First-principles data

crystal, space group, system, functional, calculated E_g (direct) [eV]
ScY3O6, R-3, -, hybrid DFT (HSE06), 6.219
Al7PSb6, I-4m2, -, DFT (r2SCAN), 1.158
WLiNaO4, I-4, -, DD-RSH-CAM, 9.465
CdPbS2, R-3m, at p = 1.5 GPa, DFT (r2SCAN), 1.528